First-principles data

| compound | symmetry | system | functional | remark | result |
|---|---|---|---|---|---|
| BaSrCa2Ti4O12 | I4/mmm | +3% biaxial strain in the (001) plane | CHGNet 0.3.0 (machine-learned potential) | - | energy relative to the unstrained cell 19.98 meV/atom; mean in-plane stress, positive in tension 8.473 GPa |
| 2H-niobium diselenide | P6_3/mmc | -1% biaxial strain in the (0001) plane | GFN1-xTB (tight binding) | doubtful: it relaxed to a cell whose proportions differ from the given one's by over 8% | density of states within about 0.2 eV of the Fermi level 1.409 states/eV per atom; energy relative to the unstrained cell 0.885 meV/atom; mean in-plane stress, positive in tension -1.148 GPa |